According to PET-OMAD-S+D3(BJ) (machine-learned potential), InBNP in #156 has a formation energy of 0.36 eV/atom.

At the optB88-vdW level, Ta2TiC3 in P-3m1 (remark: doubtful: it includes the strain energy of another functional's geometry) shows a formation energy of -0.88 eV/atom.

According to DFT-PBEsol, Cu₂ZnSnO₄ in #164 has a formation energy of -0.88 eV/atom.

At the DFT (LDA) level, Mg₂TiHfO₆ in #146 shows a formation energy of -3.40 eV/atom.

At the optB88-vdW level, Sr₂AgAuAs₂ in #187 (remark: doubtful: it includes the strain energy of another functional's geometry) shows a formation energy of -0.93 eV/atom.

According to PET-OMAD-S (machine-learned potential), ordered MgSe₀.₂₅Te₀.₇₅ in #156 has a formation energy of -0.91 eV/atom.

According to DFT-r2SCAN, TiPtNi₂Si₈ in #65 (remark: doubtful: it includes the strain energy of another functional's geometry) has a formation energy of -0.26 eV/atom.

At the PBE+D3 level, Al₂NP in #156 (remark: doubtful: it includes the strain energy of another functional's geometry) shows a formation energy of -0.52 eV/atom.

According to DFT-PBE, Ge₂ZrHfO₆ in #123 has a formation energy of -2.12 eV/atom.

According to DFT-PBE, TaW₃Si₈ in #65 (remark: doubtful: it includes the strain energy of another functional's geometry) has a formation energy of -0.34 eV/atom.

According to DFT-PBEsol, PbGe₄Se₂Te₃ in #8 has a formation energy of -0.19 eV/atom.

According to DFT-PBEsol, In₂Ga₃AlP₆ in #8 has a formation energy of -0.34 eV/atom.

At the rVV10 level, PbSiCSn in #156 shows a formation energy of 0.41 eV/atom.

At the DFT-PBE level, VNbO₄ in #47 (ferromagnetic) shows a formation energy of -2.47 eV/atom.

At the MACE-MPA-0 (machine-learned potential) level, TlAlPAs in #156 shows a formation energy of -0.15 eV/atom.

According to BLYP, Ni₆GaBi in #25 (remark: doubtful: it includes the strain energy of another functional's geometry) has a formation energy of 0.08 eV/atom.

At the DFT-PBE level, ordered AlAs₀.₅Sb₀.₅ in #160 shows a formation energy of -0.30 eV/atom.

According to SevenNet-l3i5 (machine-learned potential), a sheet of NbSe2 has a formation energy of -0.84 eV/atom.

At the MACE-MPA-0 (machine-learned potential) level, PbCdSnH₂ in #156 shows a formation energy of 0.25 eV/atom.

According to PET-OMAD-S (machine-learned potential), AuCu₅Sn₄Bi₂ in #8 has a formation energy of -0.03 eV/atom.

According to LAK, In2BrI in Cm (remark: doubtful: it includes the strain energy of another functional's geometry) has a formation energy of -0.78 eV/atom.

According to PBE+U, Li₄Ag₂V₃F₁₈ in #12 has a formation energy of -2.85 eV/atom.

According to DFT-r2SCAN, HfTa₂C₂Si in #164 (remark: doubtful: it includes the strain energy of another functional's geometry) has a formation energy of -0.65 eV/atom.

According to DFT-PBE, Ga2Al4NAs5 in P3m1 (remark: doubtful: it includes the strain energy of another functional's geometry) has a formation energy of -0.32 eV/atom.